First-principles data

a study of an altermagnet's splitting in HSE06 (with r²SCAN+rVV10's k-mesh correction) run on RbMn2ScTe4 (Fmm2) finished: average altermagnetic spin splitting (HSE06) = 0.137 eV
a test of r²SCAN's magnetic order (no splitting calculated) run on ferrous hydroxide (P-3m1) finished: average altermagnetic spin splitting (HSE06) = 0.000 eV
a study of an altermagnet's splitting in HSE06 (with r²SCAN+U+rVV10's k-mesh correction) run on Co2IBr2Cl (P2221) (remark: from a coarse k-mesh) finished: average altermagnetic spin splitting (HSE06) = 0.056 eV
a test of r²SCAN+U's magnetic order (no splitting calculated) run on vanadium(II) fluoride (Pa-3) finished: average altermagnetic spin splitting (HSE06) = 0.000 eV
a test of r²SCAN+U's magnetic order (no splitting calculated) run on LiFeF5 (C2/c) finished: average altermagnetic spin splitting (HSE06) = 0.000 eV
a study of an altermagnet's splitting in HSE06 (with r²SCAN's k-mesh correction) run on Li2MnS2 (Fdd2) (remark: from a coarse k-mesh) finished: average altermagnetic spin splitting (HSE06) = 0.040 eV
a study of an altermagnet's splitting in HSE06 (with r²SCAN+U+rVV10's k-mesh correction) run on WOCl3 (C2) (remark: from a coarse k-mesh) finished: average altermagnetic spin splitting (HSE06) = 0.075 eV
a study of an altermagnet's splitting in HSE06 (with r²SCAN's k-mesh correction) run on SrCaTc2O6 (Pmc21) (remark: from a coarse k-mesh) finished: average altermagnetic spin splitting (HSE06) = 0.017 eV
a test of r²SCAN+rVV10's magnetic order (no splitting calculated) run on MgMn4Se5 (Cmcm) finished: average altermagnetic spin splitting (HSE06) = 0.000 eV
a test of r²SCAN+rVV10's magnetic order (no splitting calculated) run on RbCuMnF6 (C2/c) finished: average altermagnetic spin splitting (HSE06) = 0.000 eV
a test of r²SCAN+rVV10's magnetic order (no splitting calculated) run on LiFeScS3 (Cmc21) finished: average altermagnetic spin splitting (HSE06) = 0.000 eV
a test of r²SCAN's magnetic order (no splitting calculated) run on BaCrRuH7 (P42/mmc) finished: average altermagnetic spin splitting (HSE06) = 0.000 eV
a test of r²SCAN+rVV10's magnetic order (no splitting calculated) run on Rb2TaCl6 (I4/mmm) finished: average altermagnetic spin splitting (HSE06) = 0.000 eV
a study of an altermagnet's splitting in HSE06 (with r²SCAN+U's k-mesh correction) run on MoClF2 (P42/mnm) finished: average altermagnetic spin splitting (HSE06) = 0.026 eV
a study of an altermagnet's splitting in HSE06 (with r²SCAN+U's k-mesh correction) run on CsMnCrF6 (P4122) (remark: from a coarse k-mesh) finished: average altermagnetic spin splitting (HSE06) = 0.026 eV
a study of an altermagnet's splitting in HSE06 (with r²SCAN+U's k-mesh correction) run on CuFeO(PO4) (C2/c) finished: average altermagnetic spin splitting (HSE06) = 0.081 eV